DFT results

r²SCAN predicts that Pd3Rh3Nb2 (Pmmm, orthorhombic) has a worst-axis ρ0λ of 24.4 ×10⁻¹⁶ Ω m².
r²SCAN+rVV10 predicts that Sb3Te2Se2 (C2/m, monoclinic) has a worst-axis ρ0λ of 41.7 ×10⁻¹⁶ Ω m².
r²SCAN gives ZnAuPd14 (Amm2, orthorhombic) a worst-axis ρ0λ of 14.0 ×10⁻¹⁶ Ω m² and a spin polarisation of the current of 12 %.
r²SCAN predicts that AgPd8Te2 (Cm, monoclinic) has a worst-axis ρ0λ of 28.2 ×10⁻¹⁶ Ω m².
r²SCAN gives ScIn2 (I41/amd) a worst-axis ρ0λ of 39.8 ×10⁻¹⁶ Ω m².
r²SCAN+rVV10 gives CoLa2C (Immm, orthorhombic) a worst-axis ρ0λ of 133 ×10⁻¹⁶ Ω m².
r²SCAN predicts that Al6Au12Cu (R-3, rhombohedral) has a worst-axis ρ0λ of 15.9 ×10⁻¹⁶ Ω m².
r²SCAN gives Pt2IrRh (P4mm, tetragonal) a worst-axis ρ0λ of 7.23 ×10⁻¹⁶ Ω m².
r²SCAN+rVV10 gives GaPtSr2 (R3m, rhombohedral) a worst-axis ρ0λ of 19.1 ×10⁻¹⁶ Ω m².
r²SCAN predicts that PtMnSc2C (P4/mmm, tetragonal) has a worst-axis ρ0λ of 20.5 ×10⁻¹⁶ Ω m².
r²SCAN predicts that La4RhPt (P21/m) has a worst-axis ρ0λ of 20.7 ×10⁻¹⁶ Ω m².
r²SCAN predicts that V2Al5Ge5 (Cmcm) has a worst-axis ρ0λ of 40.2 ×10⁻¹⁶ Ω m².
r²SCAN predicts that In2Sr2Ba2N (I41/amd, tetragonal) has a worst-axis ρ0λ of 235 ×10⁻¹⁶ Ω m² and a spin polarisation of the current of -23 %.
r²SCAN gives Y4La3S8 (C2/m, monoclinic) a worst-axis ρ0λ of 23.4 ×10⁻¹⁶ Ω m².
r²SCAN predicts that MnPd12Au5 (C2/m) has a worst-axis ρ0λ of 11.7 ×10⁻¹⁶ Ω m² and a spin polarisation of the current of 30 %.
r²SCAN predicts that Mn5Mo2SiB2 (P4/mbm, tetragonal) has a worst-axis ρ0λ of 21.9 ×10⁻¹⁶ Ω m².
r²SCAN gives Ba2Cu5Ga4 (Fmmm) a worst-axis ρ0λ of 25.2 ×10⁻¹⁶ Ω m².
r²SCAN gives CuCoZr (Cmcm, orthorhombic) a worst-axis ρ0λ of 14.0 ×10⁻¹⁶ Ω m².
r²SCAN predicts that In2Au3Ba2 (C2/m, monoclinic) has a worst-axis ρ0λ of 69.6 ×10⁻¹⁶ Ω m².
r²SCAN gives Zn7Ga5 (C2/m) a worst-axis ρ0λ of 14.6 ×10⁻¹⁶ Ω m².
r²SCAN+rVV10 gives BiLa4Te3 (Cmmm, orthorhombic) a worst-axis ρ0λ of 19.9 ×10⁻¹⁶ Ω m².
r²SCAN predicts that Fe3Zr2Ge (P63/mmc, hexagonal) has a worst-axis ρ0λ of 27.4 ×10⁻¹⁶ Ω m² and a spin polarisation of the current of 14 %.
r²SCAN gives Ag3SrGe2 (C2/m, monoclinic) a worst-axis ρ0λ of 26.3 ×10⁻¹⁶ Ω m².
r²SCAN predicts that VHf5Sb2 (I4/mcm, tetragonal) has a worst-axis ρ0λ of 29.6 ×10⁻¹⁶ Ω m².
r²SCAN predicts that Ir3SrSi2 (P6/mmm, hexagonal) has a worst-axis ρ0λ of 28.3 ×10⁻¹⁶ Ω m².
r²SCAN+rVV10 gives YSr3S4 (Cmmm, orthorhombic) a worst-axis ρ0λ of 33.9 ×10⁻¹⁶ Ω m².
r²SCAN gives Hf2Sc3 (C2/c, monoclinic) a worst-axis ρ0λ of 22.1 ×10⁻¹⁶ Ω m² and a spin polarisation of the current of -2 %.
r²SCAN gives Zn2InSn2 (P4/mbm) a worst-axis ρ0λ of 11.0 ×10⁻¹⁶ Ω m².
r²SCAN gives FeHf2Sc (Cmcm, orthorhombic) a worst-axis ρ0λ of 53.3 ×10⁻¹⁶ Ω m².
r²SCAN predicts that Zr5Ge2Bi2 (Cmce, orthorhombic) has a worst-axis ρ0λ of 38.0 ×10⁻¹⁶ Ω m².
r²SCAN gives CaSrGe2 (Pmc21, orthorhombic) a worst-axis ρ0λ of 60.2 ×10⁻¹⁶ Ω m².
r²SCAN gives Hf3Co8Au (P3m1) a worst-axis ρ0λ of 16.1 ×10⁻¹⁶ Ω m² and a spin polarisation of the current of 41 %.